ordered ZrGe0.5Si0.5O4 [I-4, no. 82], neutral germanium on the zirconium site (site 1 of 2), 24-site supercell, all Δμ = 0 relative to the elemental phases by SevenNet-0 (machine-learned potential) → formation energy 7.14 eV
ordered RbCaAs0.5Sb0.5 [P4mm, no. 99], neutral rubidium self-interstitial, biaxially strained by +1.5% in the (001) plane, supercell of 24 atoms, pure-element chemical potentials by PBE+D3 (remark: doubtful: it includes the strain energy of another functional's geometry) → formation energy 1.16 eV
ordered Hf0.5Zr0.5Mo2 [F-43m, no. 216], neutral hafnium on the molybdenum site, 24-site supercell, all Δμ = 0 relative to the elemental phases by MACE-MPA-0 (machine-learned potential) → formation energy 0.52 eV
GeBiSbSe4 [R3m, no. 160], neutral vacant selenium site (next to 3 Sb), 28-site supercell, all Δμ = 0 relative to the elemental phases by PET-MAD-S 1.6 (machine-learned potential) (remark: doubtful: it includes the strain energy of another functional's geometry) → formation energy 1.62 eV
WGeSi [I4mm], neutral Ge-on-Si antisite, under -1% of biaxial strain in the (001) plane, 27-atom cell, from the pure elements by DFT (PBE) → formation energy 0.61 eV
Ti2CN [R-3m, no. 166], neutral vacant nitrogen site, 28-site supercell, all Δμ = 0 relative to the elemental phases by DFT-LDA (remark: doubtful: it includes the strain energy of another functional's geometry) → formation energy 3.29 eV
In3Sb [Pm-3m, no. 221], neutral antimony on the indium site, antimony-rich, 32 atoms/cell by SevenNet-l3i5 (machine-learned potential) → formation energy 0.22 eV
Sn4GeSeTe4 [Cm], neutral Ge interstitial, 30-atom cell, from the pure elements by MACE-MPA-0 (machine-learned potential) → formation energy 1.47 eV
In2GaN3 [P3m1], neutral Ga vacancy (site 2 of 2), 36-atom cell, from the pure elements by PBEsol+D3(BJ) (remark: doubtful: it includes the strain energy of another functional's geometry) → formation energy 7.71 eV
YCI [C2/m, no. 12], neutral vacant yttrium site, 24-site supercell, all Δμ = 0 relative to the elemental phases by PET-OMAD-S (machine-learned potential) (remark: doubtful: it includes the strain energy of another functional's geometry) → formation energy 4.53 eV
L12 PdFe3, neutral vacant palladium site, palladium-rich, 32 atoms/cell by PET-OMat-S (machine-learned potential) → formation energy 2.01 eV
α-aluminium, neutral nitrogen interstitial defect, 36-site supercell, all Δμ = 0 relative to the elemental phases by DFT (PBE) (remark: doubtful: it includes the strain energy of another functional's geometry) → formation energy -0.88 eV